{"compound": "Ta₂NbRu₃GeSi₂", "space_group": "Amm2, #38", "method": "AM05", "remark": "doubtful: it includes the strain energy of another functional's geometry", "excess enthalpy over a mechanical mixture of P-62m Ta₃Ru₃GeSi₂ and P-62m Nb₃Ru₃GeSi₂ [meV/atom]": -1.015}